a regular O atom (as a self-trapping site) near the interface of amorphous HfO2 on amorphous SiO2, 1.1 Å into the amorphous HfO2 from interface 1, at a site bonded to 2 Hf by TASK (remark: one site in one model; one charge is only metastable; the glass itself may hold the carrier; the same calculation in HSE06 missed its lab check) => defect level (+2/+1) above EV of a-HfO2 -0.44 eV, defect level (+2/0) above EV of a-HfO2 -0.52 eV, defect level (+1/0) above EV of a-HfO2 -0.61 eV
O interstitial near the amorphous HfO2/amorphous Al2O3 interface, amorphous Al2O3 side of interface 2, depth 0.3 Å, bound to 2 Al and 1 Hf in the 0 charge state, 2 Al and 1 Hf in the -2 state by hybrid DFT (HSE06) (remark: one site in one model; a metastable level; this method missed its lab check) => defect level (0/-1) above EV of a-HfO2 2.54 eV, E_CBM(a-HfO2) − ε(0/-1) 3.01 eV, defect level (0/-1) above EV of a-Al2O3 2.31 eV, E_CBM(a-Al2O3) − ε(0/-1) 3.13 eV